ordered Hf0.5Zr0.5N [P4/mmm] was studied in DFT (PBE), where its D(E) averaged from about 0.2 eV below to about 0.2 eV above EF equals 0.312 states/eV per atom and its average Fermi velocity equals 10.11 10⁵ m/s.